DFT results

r²SCAN predicts that a neutral P vacancy (V$_\text{P}$) (site 5 of 5) in In$_5$Al$_2$N$_2$P$_5$ (Imm2) (supercell size: 28 atoms, reference: pure elements) has a formation energy E$_f$ of 2.27 eV.
GGA-PBEsol gives a neutral Rb vacancy (V$_\text{Rb}$) in RbKCd$_2$As$_2$ (P-3m1) (supercell size: 24 atoms, reference: pure elements) a formation energy E$_f$ of 2.06 eV.
r²SCAN gives a neutral O vacancy (V$_\text{O}$) (site 3 of 3) in double perovskite NaLa$_2$IrO$_6$ (supercell size: 40 atoms, reference: pure elements) a formation energy E$_f$ of 3.98 eV.
r²SCAN predicts that a neutral Nb vacancy in Nb2RhCo (P4/mmm) (32-atom cell, from the pure elements) (remark: doubtful) has a formation energy E$_f$ of 1.71 eV.
HSE predicts that a neutral Sb vacancy (V$_\text{Sb}$) (site 2 of 5) in In$_5$AlPSb$_5$ (P1) (supercell size: 36 atoms, reference: pure elements) (remark: doubtful: it includes the strain energy of another functional's geometry) has a formation energy E$_f$ of 3.44 eV.
r2SCAN+D3(BJ) gives a neutral Se vacancy (V$_\text{Se}$) (site 4 of 4) in Pt$_2$SSe$_2$Te (Pm) (supercell size: 24 atoms, reference: pure elements) a formation energy E$_f$ of 2.21 eV.
HSE gives a neutral Al vacancy (V$_\text{Al}$) (site 2 of 6) in Al$_3$PAsSb (P1) (supercell size: 48 atoms, reference: pure elements) (remark: doubtful: it includes the strain energy of another functional's geometry) a formation energy E$_f$ of 3.92 eV.
AM05 gives neutral Cu at an interstitial site (Cu$_\text{i}$) in CaInAlF$_6$ (P312) (supercell size: 27 atoms, reference: pure elements) (remark: doubtful: it includes the strain energy of another functional's geometry) a formation energy E$_f$ of 3.23 eV.
DFT-LDA predicts that a neutral Rh vacancy (site 2 of 2) in Ba5Rh2Au (Fmmm) (32-atom cell, from the pure elements) (remark: doubtful: it includes the strain energy of another functional's geometry) has a formation energy E$_f$ of 0.65 eV.
MACE-MPA-0 (machine-learned potential) predicts that a neutral O vacancy in Ba2SrMgO (P4/mmm) (30-atom cell, from the pure elements) has a formation energy E$_f$ of 5.49 eV.
r2SCAN+SOC predicts that a neutral N vacancy (V$_\text{N}$) (next to 3 Ta and 3 W) in Ta$_2$WN$_3$ (P-6m2) (supercell size: 24 atoms, reference: pure elements) (remark: doubtful: it includes the strain energy of another functional's geometry) has a formation energy E$_f$ of 2.11 eV.
GGA-PBEsol gives a neutral Pd-on-Pt antisite in PtPd3Cu3 (R-3) (28-atom cell, from the pure elements) a formation energy E$_f$ of 0.07 eV.